DFT results

compound, symmetry, system, functional, "closest silicon–oxygen distance, charge state +2 [Å]", Si dopant offset from the lattice site at q = +2 [Å], "closest silicon–oxygen distance, charge state 0 [Å]", Si dopant offset from the lattice site at q = 0 [Å]
MgAl2O4 spinel, "Fd-3m, cubic", substitutional Si on the Mg site, HSE06, 1.67, 0.01, 1.76, 0.92